DFT results

PBEsol on HSE06 geometries gives a Ge dangling bond (backed by three Ge) (charge -1; 2.0 Å into the Ge from the interface; nearest its centre are Ge at 0.0 Å, Ge at 2.5 Å and Ge at 2.5 Å) in a stack of GeO$_{2}$ film on the Ge(001) substrate in model 2 (remark: atoms' shifts narrowly missed their lab check; one small model of the interface) a Ge 2p ΔBE due to the defect (initial state, single atom, r = 0.0 Å from the defect centre) of -0.76 eV, an initial-state contribution to the defect-induced Ge 2p binding-energy shift ΔE$_{B}$, averaged over 3 atoms at a distance of 2.5 Å from the defect center of -0.40 eV, an O 1s ΔBE due to the defect (initial state, single atom, r = 3.5 Å from the defect centre) of -0.30 eV, a defect-induced O 1s core-level binding energy shift (initial-state approximation, single atom at 3.6 Å from the defect centre, lower-valued of 2 groups there) of -0.27 eV, a defect-induced initial-state O 1s binding-energy shift for one atom 3.6 Å from the defect center (higher-valued of 2 site types at that distance) of -0.19 eV and a defect-induced Ge 2p core-level binding energy shift (initial-state approximation, single atom at 3.8 Å from the defect centre, lower-valued of 2 groups there) of -0.30 eV.
PBEsol on HSE06 geometries gives a Ge dangling bond (backed by two Ge and one O) with P in place of the Ge (charge 0; 0.6 Å into the Ge from the interface; nearest its centre are P at 0.0 Å, O at 1.6 Å and Ge at 2.4 Å) in a stack of SiO$_{2}$/Ge(001) interface (remark: atoms' shifts narrowly missed their lab check; one small model of the interface) a Ge 2p ΔBE due to the defect (initial state, single atom, r = 4.2 Å from the defect centre) of -0.01 eV and an O 1s ΔBE due to the defect (initial state, single atom, r = 4.2 Å from the defect centre) of 0.21 eV.